Calculated properties

WCoAl in No. 151; LDA; lattice constant a 4.572 Å; lattice constant c 6.396 Å; density 11.61 g/cm³; mean distance to the nearest neighbour 2.559 Å; shortest distance between two atoms 2.547 Å
W3MoSe6Te2 in P3m1, Sb substituting for Se (site 1 of 6), 1 in 18; PBE+D3(BJ); lattice constant a 3.337 Å; lattice constant c 26.04 Å; mean distance from the doped site to its 3 nearest neighbours 2.741 Å; change in volume per atom 0.267 %
Pt4Se5Te3 in No. 156, Cl dopant on a Te site (site 1 of 3), site fraction 1/9; PBE+D3(BJ); lattice constant a 3.872 Å; lattice constant c 19.59 Å; mean distance from the doped site to its 3 nearest neighbours 2.600 Å; change in volume per atom -0.386 %
NaCaLaI6 in No. 149; PBE; lattice constant a 7.941 Å; lattice constant c 7.171 Å; density 4.085 g/cm³; mean distance to the nearest neighbour 3.189 Å; shortest distance between two atoms 3.183 Å
InAl3C3 in P-6m2, Pb substituting for In, 1 in 4; PBEsol; lattice constant a 3.402 Å; lattice constant c 9.479 Å; mean distance from the doped site to its 2 nearest neighbours 2.170 Å; change in volume per atom 0.407 %
ThRhAl in No. 157; r2SCAN; lattice constant a 7.163 Å; lattice constant c 4.158 Å
PtPdRu2Si4 in Pm, Zn substituting for Ru (site 2 of 2), 25% Zn; PBE; lattice constant a 5.477 Å; lattice constant b 3.506 Å; lattice constant c 6.175 Å; mean distance from the doped site to its 6 nearest neighbours 2.652 Å; change in volume per atom 3.918 %
AuGaTe2 in No. 156, Zn dopant on a Ga site, 25% Zn-doped; PBE; lattice constant a 4.452 Å; lattice constant c 7.313 Å; mean distance from the doped site to its 4 nearest neighbours 2.740 Å; change in volume per atom -1.913 %
Sn3STe2 in No. 164, I dopant on a Te site, site fraction 1/8; PBEsol; lattice constant a 4.365 Å; lattice constant c 10.50 Å; mean distance from the doped site to its 6 nearest neighbours 3.259 Å; change in volume per atom 2.139 %
Al4P3As in No. 160; PBEsol; lattice constant a 3.909 Å; lattice constant c 38.30 Å
Ga2AlSbAs2 in P3m1; PBEsol; lattice constant a 4.114 Å; lattice constant c 10.10 Å; density 4.913 g/cm³; mean distance to the nearest neighbour 2.481 Å; mean distance from Ga to its 4 nearest neighbours 2.516 Å
HfTi3Si8 in No. 5; PBEsol; lattice constant a 3.555 Å; lattice constant b 13.63 Å; lattice constant c 7.152 Å
ZnTeO4 in No. 62; PBE; lattice constant a 9.749 Å; lattice constant b 6.797 Å; lattice constant c 5.103 Å; density 5.048 g/cm³; mean distance to the nearest neighbour 1.884 Å; shortest distance between two atoms 1.848 Å
MgHgF4 in No. 65, biaxially strained by -0.8% in the (100) plane (tetragonal {110}); PBE; lattice constant a 7.213 Å; lattice constant b 7.246 Å; lattice constant c 3.274 Å
B2 ScCu, Ta dopant on a Sc site, site fraction 1/16; PBE; lattice constant a 3.250 Å; mean distance from the doped site to its 8 nearest neighbours 2.691 Å; change in volume per atom -0.765 %
In3GaTeSe3 in P3m1, Al substituting for Ga, 1 in 4; PBE+D3(BJ); lattice constant a 4.033 Å; lattice constant c 16.57 Å; mean distance from the doped site to its 4 nearest neighbours 2.541 Å; change in volume per atom -0.055 %